Computed values

PBEsol gives GaAl3Cu4O8 (C2/m) a formation energy per atom of -1.96 eV per atom.